r2SCAN run on C4MgN4Se4Zn (space group R3) (remark: without LO-TO splitting) finished: maximum zone-center phonon frequency (no LO-TO splitting) = 2180 cm-1
r²SCAN+rVV10 run on AgI2S2Sr2 (space group I4/mmm) finished: net magnetization = 0.00 Bohr magnetons per atom
PBEsol run on HLi4Si2 (space group Cmmm) finished: λ⟨ω²⟩ = 422 meV², electron-phonon-coupling-weighted log-average phonon energy = 29.6 meV
r²SCAN+rVV10 run on BrCaTe2 (space group Cmcm) finished: spin polarization of the current (negative for minority spin) = 0.0 %, rms group velocity of electrons at the Fermi energy = 17.16 10⁵ m/s, lowest intraband plasma frequency over all polarization directions = 0.11 eV, ρλ product = 19.9 10⁻¹⁶ Ω m², product of bulk resistivity and mean free path along the most favourable axis = 13.1 10⁻¹⁶ Ω m², maximum plasma frequency over all directions = 8.03 eV
r²SCAN+rVV10 run on SrIrH7 (space group P21212) finished: formation energy from the elements = -0.45 eV/atom
r2SCAN run on BeC2V2 (space group R-3m) finished: minimum optical vibrational frequency = 119 cm-1, maximum phonon frequency ω_max at the Gamma point (no NAC) = 782 cm-1, RMS phonon frequency = 517 cm-1
r2SCAN run on Hf3TiO8 (space group Fmm2) finished: net magnetization = 0.00 Bohr magnetons per atom
r²SCAN+rVV10 run on Sr2CuSbBr2 (space group R3m) finished: formation energy from the elements = -1.58 eV/atom